First-principles data

We ran r²SCAN on a dilute Ag solute in Fe2CoGa [F-43m] and found that its solution energy of Ag is 0.63 eV, its enthalpy of solution of Ag at saturation is 0.63 eV and its ΔV$_{rel}$(Ag) is 7.5 Å3.
When an isolated Ag solute atom in orthorhombic Hf$_{3}$Co [Cmcm, orthorhombic] is calculated with r²SCAN, the solution energy of Ag is 0.51 eV, the enthalpy of solution of Ag at saturation is 0.83 eV and the ΔV$_{rel}$(Ag) is 7.5 Å3.